Crystal & System & Theory & Remark & ω$_{harm}$ [cm-1] \\
\hline
α-cristobalite SiO$_{2}$(101) surface with 4.9 single silanol groups per nm² & band of the torsion of OH bonded to Si (mixed with the symmetric N-C stretch of CH3 bonded to N; rock of CH3 bonded to N; one mode per cell) at the reacting site after the step O-H* + SiMe2(NMe2)2 → O-SiMe(NMe2)2* + CH4, supercell cross-section 1.6 nm² & r2SCAN+rVV10 & such values missed their lab check in r2SCAN+rVV10; the product may have lower forms & 1007 \\